DFT results

Within r²SCAN+U with the gap of HSE06, with independent particles, mullite-type Fe<sub>4</sub>Bi<sub>2</sub>O<sub>9</sub> is found to have an extinction coefficient κ of the film at a wavelength of 248 nm of 0.85 and an optical constant n of the film at a wavelength of 248 nm of 2.77.
Within DFT-LDA, TiLiSe<sub>2</sub> (space group P-3m1) is found to have a mean atomic volume of 17.0 Å³/atom.
Ni<sub>5</sub>La<sub>2</sub>B<sub>4</sub> (space group C2/m) was studied in r2SCAN meta-GGA, where its clean-limit λ<sub>L</sub> (r2SCAN, SOC-corrected where applicable) equals 83 nm, its r2SCAN superconducting coherence length in the clean limit, including any spin-orbit correction equals 1251 nm, its λ × mean-squared phonon energy from r2SCAN (SOC correction included, if any) equals 486 meV² and its α²F-weighted log-average phonon energy from r2SCAN, including any correction for SOC equals 21.3 meV.
Within PBE0, HfSr<sub>2</sub>O<sub>4</sub> (space group P4<sub>2</sub>/ncm) is found to have a calculated direct band gap of 6.23 eV, a calculated E<sub>g</sub> (with SOC) of 6.16 eV, a ρ of 6.51 g/cm³ and an energy above the lowest-energy combination of other phases of 8 meV per atom.
Within HSE06, on the structure from r²SCANh, of the electrons alone, at long wavelengths, Ca2Si2As3P (space group C2) is found to have a n<sub>HSE06</sub> of 2.984 and a HSE06 birefringence of 0.120.
The (103) face of HgIn$_2$GeAs$_4$ (space group I-42m) was studied in r²SCAN+rVV10, where its surface energy σ equals 0.68 J/m^2.
NbTe<sub>3</sub> (space group Cmcm) was studied in optB86b-vdW, where its magnetic moment per atom equals 0.00 μ_B/atom.
Within r²SCAN+U, the (2 1 1) surface of Rh<sub>2</sub>BeO<sub>4</sub> (space group Pnma) (remark: may be polar) is found to have a surface energy σ of 2.10 J/m^2.